Computed values

Calculations on Mo₂Ag₂Cu [I4mm, no. 107] (pressure: 4 GPa) with r²SCAN yield a density of states within about 0.2 eV of the Fermi level of 0.634 states/eV per atom. Calculations on SnPbSi [Imm2] with r²SCAN yield a density of states within about 0.2 eV of the Fermi level of 0.163 states/eV per atom. With r²SCAN, we obtain for BaMgAu2Al2 [P-3m1] a density of states within about 0.2 eV of the Fermi level of 0.376 states/eV per atom. Calculations on BaSbAs [Amm2, no. 38] with r²SCAN (remark: doubtful) yield a density of states within about 0.2 eV of the Fermi level of 0.271 states/eV per atom.